First-principles data

[PW6B95-D3(BJ)//ωB97X-D3(BJ)] bimolecular gas-phase O-transfer step from NiCl2 + N2O to NiOCl2 + N2 (remark: the same calculation in ωB97M-V missed its lab check on activation energies; a far lower saddle may exist): activation enthalpy at 298 K (from separated reactants, quintet path) = 268.8 kJ/mol
[ωB97M-V//ωB97X-D3(BJ)] gas-phase ligand-exchange reaction VOCl3 + SiH(CH3)3 → VH(O)Cl2 + SiCl(CH3)3 (remark: not checked against measurements): activation enthalpy at 298 K (from separated reactants, singlet path) = 69.1 kJ/mol
[PW6B95-D3(BJ)//ωB97X-D3(BJ)] gas-phase reaction In(CH3)Cl2 + HCl → InCl3 + CH4 (remark: the same calculation in ωB97M-V missed its lab check on activation energies): activation enthalpy at 298 K (from separated reactants, singlet path) = 55.3 kJ/mol
[ωB97M-V//ωB97X-D3(BJ)] SiH3N(CH3)2(g) + H2O2(g) → SiH2(N(CH3)2)(OOH)(g) + H2(g) (remark: this method missed its lab check on activation energies): activation enthalpy at 298 K (from separated reactants, singlet path) = 126.2 kJ/mol
[PW6B95-D3(BJ)//ωB97X-D3(BJ)] bimolecular gas-phase abstraction step GeH3 + WOF4 → GeH3F + WOF3 (remark: the same calculation in ωB97M-V missed its lab check on activation energies; the saddle lies below the separated products; strong spin-orbit coupling is left out): activation enthalpy at 298 K (from separated reactants, doublet path) = 0.7 kJ/mol
[PW6B95-D3(BJ)//ωB97X-D3(BJ)] gas-phase ligand exchange In(CH3)3 + Si(CH3)3(N(CH3)2) → In(N(CH3)2)(CH3)2 + Si(CH3)4 (remark: not checked against measurements): activation enthalpy at 298 K (from separated reactants, singlet path) = 113.1 kJ/mol
[PBE0-D3(BJ)//ωB97X-D3(BJ)] gas-phase reaction MoCl5 + PH3 → Mo(PH2)Cl4 + HCl (remark: the same calculation in ωB97M-V missed its lab check on activation energies): activation enthalpy at 298 K (from separated reactants, doublet path) = 37.6 kJ/mol
[r2SCAN-D4//ωB97X-D3(BJ)] gas-phase abstraction Rh(EtCp)(chd) + OH → Rh(cyclo[C(CHCH3)CHCHCHCH])(chd) + H2O, chd: 1,3-cyclohexadiene (remark: the same calculation in ωB97M-V missed its lab check on activation energies; a lower saddle may exist): activation enthalpy at 298 K (from separated reactants, doublet path) = -34.0 kJ/mol
[PBE0-D3(BJ)//ωB97X-D3(BJ)] gas-phase reaction SiBr3I + HI → SiBr2I2 + HBr (remark: the same calculation in ωB97M-V missed its lab check on activation energies): activation enthalpy at 298 K (from separated reactants, singlet path) = 148.6 kJ/mol
[PW6B95-D3(BJ)//ωB97X-D3(BJ)] gas-phase oxidative addition RhCp(CO) + HF → RhHCpF(CO) (remark: the same calculation in ωB97M-V missed its lab check on activation energies): activation enthalpy at 298 K (from separated reactants, singlet path) = 12.2 kJ/mol
[r2SCAN-D4//ωB97X-D3(BJ)] gas-phase oxidative addition Rh(MeCp) + CH3OH → RhH(CH3O)(MeCp) (remark: the same calculation in ωB97M-V missed its lab check on activation energies): activation enthalpy at 298 K (from separated reactants, triplet path) = -20.6 kJ/mol
[PW6B95-D3(BJ)//ωB97X-D3(BJ)] protonolysis channel of the gas-phase TaBr5 + HN(CH3)2 reaction leading to Ta(N(CH3)2)Br4 + HBr (remark: the same calculation in ωB97M-V missed its lab check on activation energies; part of the path wasn't followed, so the barrier may be higher): activation enthalpy at 298 K (from separated reactants, singlet path) = 35.4 kJ/mol
[PBE0-D3(BJ)//ωB97X-D3(BJ)] gas-phase reaction TaClI4 + HCl → TaCl2I3 + HI (remark: the same calculation in ωB97M-V missed its lab check on activation energies): activation enthalpy at 298 K (from separated reactants, singlet path) = 5.5 kJ/mol
[r2SCAN-D4//ωB97X-D3(BJ)] gas-phase protolysis Ir(acac)3 + HI → Ir(acac)2I + Hacac, Hacac: acetylacetone (enol), acac: acetylacetonate (remark: the same calculation in ωB97M-V missed its lab check on activation energies): activation enthalpy at 298 K (from separated reactants, singlet path) = 89.3 kJ/mol
[r2SCAN-D4//ωB97X-D3(BJ)] the gas-phase ligand exchange MoI4 + SiH3N(CH3)2 → Mo(N(CH3)2)I3 + SiH3I (remark: not checked against measurements): activation enthalpy at 298 K (from separated reactants, triplet path) = 36.7 kJ/mol
[r2SCAN-D4//ωB97X-D3(BJ)] the gas-phase protolysis WO(OH)3Cl + H2O → WO(OH)4 + HCl (remark: the same calculation in ωB97M-V missed its lab check on activation energies; the saddle lies below the separated products): activation enthalpy at 298 K (from separated reactants, singlet path) = -12.0 kJ/mol
[PBE0-D3(BJ)//ωB97X-D3(BJ)] gas-phase abstraction Ni(Me-amd)2 + CH3 → Ni(CH3NC(CH2)NCH3)(Me-amd) + CH4, Me-amd: N,N'-dimethylacetamidinate (remark: the same calculation in ωB97M-V missed its lab check on activation energies): activation enthalpy at 298 K (from separated reactants, doublet path) = 25.0 kJ/mol
[r2SCAN-D4//ωB97X-D3(BJ)] gas-phase reaction Hf(CH3O)(NH2)3 + NH3 → Hf(NH2)4 + CH3OH (remark: the same calculation in ωB97M-V missed its lab check on activation energies; the saddle lies below the separated products): activation enthalpy at 298 K (from separated reactants, singlet path) = 28.1 kJ/mol
[PBE0-D3(BJ)//ωB97X-D3(BJ)] Ir(Me-amd)(CO)2 + CH3CH2I → Ir(Me-amd)(C2H5)I(CO)2 oxidative addition in the gas phase, Me-amd: N,N'-dimethylacetamidinate (remark: the same calculation in ωB97M-V missed its lab check on activation energies; backside and radical paths weren't searched): activation enthalpy at 298 K (from separated reactants, singlet path) = 149.0 kJ/mol
[PBE0-D3(BJ)//ωB97X-D3(BJ)] gas-phase protolysis TaH3Cp2 + CH3C(O)OH → TaH3(CH3C(O)O)Cp + CpH (remark: the same calculation in ωB97M-V missed its lab check on activation energies; part of the path wasn't followed, so the barrier may be higher): activation enthalpy at 298 K (from separated reactants, singlet path) = 144.2 kJ/mol
[PBE0-D3(BJ)//ωB97X-D3(BJ)] gas-phase reaction GeH4 + CH3CH2OH → GeH3OCH2CH3 + H2 (remark: the same calculation in ωB97M-V missed its lab check on activation energies): activation enthalpy at 298 K (from separated reactants, singlet path) = 165.2 kJ/mol
[PBE0-D3(BJ)//ωB97X-D3(BJ)] the gas-phase abstraction Co(acac)2 + NH2 → Co(CH3C(O)CHC(CH2)O)(acac) + NH3, acac: acetylacetonate (remark: the same calculation in ωB97M-V missed its lab check on activation energies): activation enthalpy at 298 K (from separated reactants, quintet path) = 9.3 kJ/mol
[PBE0-D3(BJ)//ωB97X-D3(BJ)] gas-phase silylation Co(Me-amd)2 + Si2H6 → Co(Me-amd)(SiH3) + SiH3N(C(CH3)(NCH3))(CH3), Me-amd: N,N'-dimethylacetamidinate (remark: not checked against measurements; the saddle lies below the separated products): activation enthalpy at 298 K (from separated reactants, quartet path) = 15.9 kJ/mol
[PBE0-D3(BJ)//ωB97X-D3(BJ)] gas-phase Cp protonolysis CpTa(CO)4 + PH3 → Ta(PH2)(CO)4 + CpH (remark: the same calculation in ωB97M-V missed its lab check on activation energies; the saddle lies below the separated products): activation enthalpy at 298 K (from separated reactants, singlet path) = 177.1 kJ/mol